Ga-Zn-O in the amorphous phase (Ga:Zn at. ratio 2:1), Ga atom (bonded to 4 O at 1.84 to 1.87 Å), defect-free quenched configuration #8 by LAK on r2SCAN geometries (remark: such values missed their lab check; a learned potential made the glass) => quadrupole interaction constant C_Q of the ⁷¹Ga nucleus 13.8 MHz
In-Ga-O in the amorphous phase (In:Ga at. ratio 1:1), Ga atom (bonded to 4 O; 3.51 Å from the defect) at an O vacancy with one H 2.4 Å away (charge -1; as H on metal; the missing O was bonded to 1 In and 2 Ga; the metals nearest to the vacant site are Ga at 1.3 Å, In at 1.9 Å, Ga at 2.2 Å, Ga at 3.6 Å and In at 3.6 Å) by DFT-r2SCAN (remark: such values missed their lab check; a learned potential made the glass; metals trap two of the electrons, and in HSE06 such forms are almost never as stable as charge +1) => quadrupole interaction constant C_Q of the ⁷¹Ga nucleus 33.0 MHz, η_Q 0.28